First-principles data

Ba2CuUO6 [I4/mmm] | r²SCAN (remark: has imaginary modes; without LO-TO splitting) | maximum zone-center phonon frequency (no LO-TO splitting) 734 cm⁻¹
BiGe5Te4 [I4/mmm] | r2SCAN+rVV10 (remark: has imaginary modes; without LO-TO splitting) | maximum zone-center phonon frequency (no LO-TO splitting) 131 cm⁻¹